Simulation summary

According to GGA-PBEsol, the (010) surface of TaNbW2Mo2 [Amm2] (9.0 Å film) has a calculated electronic band gap of 0.00 eV.
According to MACE-MPA-0 (machine-learned potential), the (100) silica surface [Pna21] (film thickness 10.2 Å) has a surface energy of 1.81 J/m^2. Measurements on SiO2 (phase not stated) find a mean surface energy of 0.2577 J/m² (powder, filler surface in air, sum of dispersion and polar components, gravimetric wetting measurement).
At the GGA-PBEsol level, substitutional Cd on the Ni site (site 1 of 3) in CaHfNi10 [P6/mmm] (dopant: Cd, 10%) (remark: doubtful) shows a M_tot per cell of 1.715 μB.
According to r2SCAN+rVV10, Cd2Hg3Se2Te3 [Cm] has a calculated electronic band gap of 0.00 eV.
At the r2SCAN+rVV10 level, HfSnSi2O8 [I-4m2] shows a directional harmonic mean hole mass ⟨1/m_h*⟩⁻¹ of 2.323 m₀.
At the GGA-PBE level, WMo [Cmmm] shows a volume of 16.0 Å3/atom.
At the GGA-PBEsol level, Sn2Ge2Se3Te [Pm] shows an electron band mass of 0.34 m₀.
According to GGA-PBEsol, IrCo2Al [Immm] has a volume of 12.1 Å3/atom.
At the MACE-MPA-0 (machine-learned potential) level, Fe6Ni2AsP3 [Pm] shows a volume of 11.3 Å3/atom.
According to PBE0@PBE, the (010) Ga2AlP2As surface [Cm] (film thickness 3.9 Å) has an ionization potential (IP) of 6.42 eV.
According to HSE06@PBE, the (110) GeSiO4 surface [C2221] (film thickness 10.0 Å) has an electron affinity χ of 3.95 eV.
According to GGA-PBE, the (11-20) ZrSiC2 surface [P63mc] (film thickness 8.2 Å) has an electron affinity χ of 2.51 eV.
At the DFT-LDA level, substitutional Zn on the Ga site in Ge2SbGaTe5 [P3m1] (site fraction 1/4) shows an electronic DOS in a window of about ±0.4 eV centered on the Fermi energy of 0.338 states/eV per atom.
According to GGA-PBEsol, the (010) surface of TlBiCl4 [Cmmm] (15.2 Å film) has an average nearest-neighbour interatomic distance of 2.761 Å, a slab thickness between the outermost nuclei of 13.68 Å and a shortest interatomic distance d_min of 2.647 Å.
According to LAK, the (010) surface of Mg5ZnO6 [Cmmm] (6.3 Å film) (remark: doubtful: it includes the strain energy of another functional's geometry) has a surface energy of 1.04 J/m^2.
At the RPBE level, SnSi [F-43m] shows a Voigt–Reuss–Hill shear modulus of 36.74 GPa, a Young's modulus (Voigt–Reuss–Hill average) of 89.15 GPa, a Poisson's ratio (Voigt–Reuss–Hill average) of 0.213, a longitudinal wave velocity of the polycrystalline aggregate of 4.863 km/s, an isotropic aggregate V_S of 2.936 km/s and a θ_D from the mean sound velocity of 316.0 K.
According to GGA-PBE, SnPb2SiGe4 [Amm2] has an average distance between Pb and its 4 nearest neighbours of 2.753 Å.
At the PBE+D3(BJ) level, TiSnS4 [Cm] shows a heat of formation of -0.88 eV per atom.
At the GGA-PBEsol level, Zn substituting for Ga in a sheet of GaS (1 in 18) (remark: doubtful) shows an ionization potential (IP) of 5.98 eV.
According to GGA-PBE, a sheet of Bi3SbS6 has a calculated electronic band gap of 1.13 eV.
According to GGA-PBEsol, the (110) zircon-type lutetium phosphate surface (film thickness 7.2 Å) has an electron affinity χ of 2.96 eV.
At the r2SCAN meta-GGA level, Pb substituting for In in corundum-type In2O3 [R-3c] (1 in 12) shows a calculated maximum bandgap in the neighbourhood of the Fermi energy of 0.993 eV and a calculated HOMO-LUMO energy gap ΔE_HL of 0.000 eV. As measured, undoped In2O3 (corundum type, R-3c) has a band gap of 3.0 eV (approximate).
At the DFT-LDA level, Sn3PbSe4 [Pm-3m] shows a heat of formation of -0.41 eV per atom.
According to r2SCAN meta-GGA, a (100) film of CoCu4 (about 7 Å thick ({211} on the underlying cubic axes)) has a calculated electronic band gap of 0.00 eV.